DFT results

AuTlBr2 in C2/m | r2SCAN+rVV10 | mean Bader basin volume V_Bader of Tl 29.6 Å3 | mean Bader basin volume V_Bader of Au 27.4 Å3 | mean Bader basin volume V_Bader of Br 31.1 Å3
Co3TbB2 in P6/mmm | r²SCAN | mean Bader basin volume V_Bader of Tb 14.3 Å3 | mean Bader basin volume V_Bader of Co 11.1 Å3 | mean Bader basin volume V_Bader of B 8.4 Å3
Au4Sr2Ba in I-42d | r²SCAN | mean Bader basin volume V_Bader of Ba 27.7 Å3 | mean Bader basin volume V_Bader of Sr 19.0 Å3 | mean Bader basin volume V_Bader of Au 35.5 Å3
Co5V3 in Cmmm | r²SCAN | mean Bader basin volume V_Bader of V 9.4 Å3 | mean Bader basin volume V_Bader of Co 12.7 Å3